First-principles data

| Formula | Space group | Functional | Remark | Enthalpy of mixing ΔH_mix from the C2/c end members V2OF4 and V2OH4 [meV atom⁻¹] |
|---|---|---|---|---|
| V4O2HF7 | P1 | r2SCAN | doubtful: the cell and its end members may not have kept one structure | 9.480 |
| V2OH2F2 | C2/c | r2SCAN | doubtful: the cell and its end members may not have kept one structure | 22.93 |